{"compound": "triclinic PtAu2O5", "space_group": "P-1, triclinic", "method": "r2SCAN meta-GGA", "density ρ [g/cm^3]": 11.08, "ΔE vs. competing phases [meV atom⁻¹]": 90, "cohesive energy (E_coh) [eV/atom]": 3.58}
{"compound": "rhombohedral Ce2Fe6Be11", "space_group": "R-3m, rhombohedral", "method": "r2SCAN meta-GGA", "density ρ [g/cm^3]": 5.55, "ΔE vs. competing phases [meV atom⁻¹]": 197, "cohesive energy (E_coh) [eV/atom]": 4.10, "density of states at the Fermi level [per eV per atom]": 0.59}
{"compound": "orthorhombic WO3(N2O4)", "space_group": "Imm2, orthorhombic", "method": "r2SCAN+rVV10", "density ρ [g/cm^3]": 3.84, "ΔE vs. competing phases [meV atom⁻¹]": 151, "cohesive energy (E_coh) [eV/atom]": 4.71}
{"compound": "monoclinic Sr2SnC3", "space_group": "C2/m, monoclinic", "method": "r2SCAN+rVV10", "density ρ [g/cm^3]": 4.02, "ΔE vs. competing phases [meV atom⁻¹]": -11, "cohesive energy (E_coh) [eV/atom]": 5.48, "density of states at the Fermi level [per eV per atom]": 0.15}
{"compound": "trigonal RbAgSnBi2", "space_group": "P-3m1, trigonal", "method": "r2SCAN meta-GGA", "density ρ [g/cm^3]": 6.84, "ΔE vs. competing phases [meV atom⁻¹]": 23, "density of states at the Fermi level [per eV per atom]": 0.16}
{"compound": "TiNb2O5", "space_group": "P-1", "method": "r2SCAN+U", "density ρ [g/cm^3]": 5.24}
{"compound": "tetragonal NiBe2", "space_group": "I4/mmm, tetragonal", "method": "r2SCAN meta-GGA", "density ρ [g/cm^3]": 5.01, "ΔE vs. competing phases [meV atom⁻¹]": 33, "cohesive energy (E_coh) [eV/atom]": 4.40, "density of states at the Fermi level [per eV per atom]": 0.29}
{"compound": "orthorhombic YPO4", "space_group": "Pnma, orthorhombic", "method": "r2SCAN meta-GGA", "density ρ [g/cm^3]": 3.34, "ΔE vs. competing phases [meV atom⁻¹]": 106, "cohesive energy (E_coh) [eV/atom]": 6.34, "expt.": "YPO4 (xenotime (zircon type), I41/amd): density 4.307 g/cm³ (299 K, X-ray diffraction)"}